A neutral Li interstitial in SrBiO3 (R3) (30-atom cell) was studied in r2SCAN meta-GGA, where its theoretical widest gap in the density of states around EF equals 1.240 eV and its theoretical energy gap between occupied and unoccupied states equals 0.567 eV.
As incorporated on the Te sublattice (site 2 of 3) in Mg3Cd2ZnTe6 (P-4m2) (1 in 24) was studied in r2SCAN+rVV10 (remark: doubtful: it includes the strain energy of another functional's geometry), where its energy of substitution equals 1.86 eV.